First-principles data

According to r²SCAN, TaRhPtZn (I-4m2) has a volume per atom of 14.8 Å3/atom. According to r²SCAN, TlLa(SO₃)₂ (C2/c) has an average partial charge on thallium by Bader partitioning of 0.80 e, an average partial charge on lanthanum by Bader partitioning of 2.31 e, an average partial charge on sulfur by Bader partitioning of 2.61 e and an average partial charge on oxygen by Bader partitioning of -1.39 e. According to r²SCAN, Pd₅Ga₃ (Pbam) has a Re(ε) at 633 nm of -6.7 and an imaginary relative permittivity (2nk) at 633 nm of 19. At the r²SCAN+rVV10 level, Cs₂BaTa₆O₃Br₁₅ (P-31c) shows a total spin mag. moment incl. SO coupling of 0.96 μB per formula unit. According to r²SCAN+rVV10 shifted to the HSE06 gap, Cs₃PmAc₂Te₆ (C2/m) has a RI (long-wavelength limit) of 2.36, a high-frequency dielectric constant of 5.57, a real refractive index (589 nm) of 2.59, a birefringence in the long-wavelength limit of 0.097, a birefringence Δn at 589 nm of 0.167 and a direct absorption onset at α = 1 μm⁻¹ of 2.76 eV. According to r²SCAN, ScMg₈Pd₆ (R-3) has a width of the photon-energy range with hyperbolic dispersion of 0.00 eV and an avg. Im ε_inter for λ from 800 to 2500 nm of 39. At the r²SCAN level, CmS (Fm-3m) shows a closest curium–sulfur separation of 2.81 angstrom. At the r²SCAN level, Pd3S2 (C2/c) shows a n(Pd 4d) per atom summed over filled states of 9.1, a palladium 4d band centre (filled states only, Fermi level at zero) of -2.82 eV, a n(S 3p) per atom summed over filled states of 4.4 and a sulfur 3p band centre (filled states only, Fermi level at zero) of -4.64 eV. At the r²SCAN level, Pd3Ag (Pmm2) shows a μ_0M of 0.044 T and a spin polarization at E_F of -17 %. According to r²SCAN shifted to the HSE06 gap, Fr2NaYF6 (Fm-3m) has a direct absorption onset at α = 10 μm⁻¹ of 9.34 eV, an α_direct at λ = 589 nm of 0.00 per μm and an ideal solar cell efficiency for a 0.5 μm thick absorber with direct absorption only of 0.0 %. At the r²SCAN+rVV10 shifted to the HSE06 gap level, C12H12FeN10O2 (P21/c) shows a RI (long-wavelength limit) of 1.90, a high-frequency dielectric constant of 3.60, a real refractive index (589 nm) of 1.98, a birefringence in the long-wavelength limit of 0.567, a birefringence Δn at 589 nm of 0.687 and an Abbe number of 10. According to r²SCAN, MnIBr₄ (C2/c) has an average spin moment per Mn atom including induced moments of 3.99 μ_B. According to r²SCAN, Sr2Ir4AlGe3 (P-4m2) has a Sr 4d partial density of states at the Fermi level per eV per Sr atom of 0.31, an Ir 5d partial density of states at the Fermi level per eV per Ir atom of 0.37, an Al 3p partial density of states at the Fermi level per eV per Al atom of 0.33, a Ge 4s partial density of states at the Fermi level per eV per Ge atom of 0.060 and a Ge 4p partial density of states at the Fermi level per eV per Ge atom of 0.27. According to r²SCAN, Yb₆RuO₁₂ (R-3) has a N(E_F) including spin-orbit coupling of 0.55 per eV per atom. At the r²SCAN level, CaNi₄SbAs₂ (P4/mmm) shows a Re(ε) at 633 nm of -1.4 and an imaginary relative permittivity (2nk) at 633 nm of 12. According to r²SCAN+U, K₄UTa₃O₁₂ (Im-3m) has a n(Ta 5d) per atom summed over filled states of 2.3, a band center ε_5d − E_VBM of occupied Ta states of -4.34 eV, a n(O 2p) per atom summed over filled states of 4.9 and a band center ε_2p − E_VBM of occupied O states of -3.04 eV. According to r²SCAN, Ni₂RuPt₃ (Cmmm) has a N(E_F) including spin-orbit coupling of 1.11 per eV per atom and a cohesive energy E_c including the spin-orbit interaction of 5.16 eV/atom. According to r²SCAN, Ir₂O₂F₃ (C2/c) has a volume per atom of 11.3 Å3/atom. At the r²SCAN+U level, InCrF₆ (R-3) shows a bulk modulus of 30 GPa. At the r²SCAN level, Ni₅GeSb (P4/mmm) shows a mean Bader atomic volume of nickel of 11.6 Å^3, a mean Bader atomic volume of germanium of 12.5 Å^3 and a mean Bader atomic volume of antimony of 20.0 Å^3. According to r²SCAN, Sr₂(HF)₂(HF₂)₂(PF₆)F (P4₁22) has an effective mass of electrons in the (001) plane of 0.60 m_0 and an electron effective mass along [001] of 0.62 m_0. According to r²SCAN, Sr₃PbF₈ (I4/mmm) has a zz component of the Pb electric-field-gradient tensor in its principal axis system of 0.058 ×10²¹ V/m², an EFG asymmetry parameter η at the Pb site of 0.00, a zz component of the F electric-field-gradient tensor in its principal axis system of 1.22 ×10²¹ V/m² and an EFG asymmetry parameter η at the F site of 0.04. At the r²SCAN level, La₂Mg₄IrAg (Amm2) shows a spectral reflectance R(λ) at 450 nm of 57 %, a spectral reflectance R(λ) at 550 nm of 58 %, a spectral reflectance R(λ) at 633 nm of 60 % and a spectral reflectance R(λ) at 650 nm of 60 %. According to r²SCAN+rVV10, Sr₆Bi₃O₂ (I4/mmm) has a N(E_F) of 0.47 per eV per atom. According to r²SCAN, PtGa₅ (P2₁/m) has a n(Pt 5d) per atom summed over filled states of 8.9, a platinum 5d band centre (filled states only, Fermi level at zero) of -4.37 eV, a n(Ga 4s) per atom summed over filled states of 1.1, a gallium 4s band centre (filled states only, Fermi level at zero) of -6.31 eV, a n(Ga 4p) per atom summed over filled states of 2.0 and a gallium 4p band centre (filled states only, Fermi level at zero) of -4.07 eV. At the r²SCAN level, Y₇C₂NI₁₂ (P-1) shows a r2SCAN gap without SOC of 1.24 eV. According to r²SCAN, K₂Cr₂NpS₆ (C2/m) has a volume per atom of 23.9 Å3/atom. According to r²SCAN, TiNi4Rh (F-43m) has a spectral reflectance R(λ) at 450 nm of 64 %, a spectral reflectance R(λ) at 550 nm of 64 %, a spectral reflectance R(λ) at 633 nm of 63 % and a spectral reflectance R(λ) at 650 nm of 64 %. According to r²SCAN, Ti₂Pd₃Zn (P4mm) has a L* (CIELAB colour) of 74, a colour parameter a* of 1, a CIE b* of -2 and a C* value in CIELAB color space of 2. At the r²SCAN level, Ag2Ga3 (P-3m1) shows an Ag 4d partial density of states at the Fermi level per eV per Ag atom of 0.077, a Ga 4s partial density of states at the Fermi level per eV per Ga atom of 0.13 and a Ga 4p partial density of states at the Fermi level per eV per Ga atom of 0.33. At the r²SCAN level, Y₆BiP₃Se₂ (C2/m) shows an avg. Im ε_inter for λ from 800 to 2500 nm of 3.0. According to r²SCAN+rVV10, NiP2S6 (C2) has a band gap pressure coefficient of -33.6 meV/GPa, a calculated volumetric deformation potential of the energy gap of 0.84 eV, a calculated hydrostatic deformation potential of the lowest direct gap (dE/d ln V) of 0.74 eV and an inverse volume compressibility of 24.9 GPa.